Computed values

KNaMg2Bi2 [P4mm, No. 99], neutral Mg vacancy defect (Vac_Mg), pure-element reservoirs, 24-atom supercell; AM05 (remark: doubtful: it includes the strain energy of another functional's geometry); ΔE_f 1.88 eV
Zr2PdH2 [I4/mmm, No. 139]; hybrid DFT (HSE06); near-Fermi-level density of states (DOS, window half-width ≈ 0.2 eV) 0.548 states/eV per atom